Simulation summary

Calculations on HgZn3STe3 in P3m1 with GGA-PBEsol yield a volume per atom of 27.2 Å³/atom.
With DFT-LDA, we obtain for zinc-blende BeS in F-43m (+1% uniaxial strain along [110]) a volume per atom of 13.9 Å³/atom.
Calculations on CoRhF6 in R-3, no. 148 with HSE06 hybrid DFT yield a volume per atom of 12.9 Å³/atom.
Calculations on ordered ZrSb0.5P0.5 in P63/mmc, no. 194 with PET-OMAD-S (machine-learned potential) yield a formation energy per atom of -1.23 eV per atom.
Calculations on CsKIn2Pb2 in P4mm, no. 99 (under +1.12% shear between [100] and [001]) with GGA-PBEsol (remark: without LO-TO splitting) yield an ω_max(Γ) of 126 cm⁻¹.
Calculations on MgScIrCu in F-43m, no. 216 with HSE06 hybrid DFT (remark: without LO-TO splitting) yield an ω_max(Γ) of 298 cm⁻¹.
With GGA-PBEsol, we obtain for CsRbS in R-3m (remark: without LO-TO splitting) an ω_max(Γ) of 171 cm⁻¹.
With TASK, we obtain for AlSb in F-43m (+1.6% biaxial strain in the (110) plane) a computed bandgap energy of 1.99 eV. In experiments on unstrained AlSb (F-43m), the band gap is 1.65 eV (300 K).